Simulation summary

CH3NCH2/Mo(321) was studied in detailed balance with unit sticking on RPBE//rev-vdW-DF2 (remark: the same calculation in rev-vdW-DF2 missed its lab check on binding energies), where its log10 k_des(200 °C) in s⁻¹ equals -0.3, its log10 k_des(300 °C) in s⁻¹ equals 2.8 and its log10 k_des(400 °C) in s⁻¹ equals 4.9.